{"compound": "Al1 W7", "space_group": "Cmmm", "method": "PBEsol", "lowest optical phonon frequency at Γ (imaginary shown as negative) [cm^-1]": -59.28}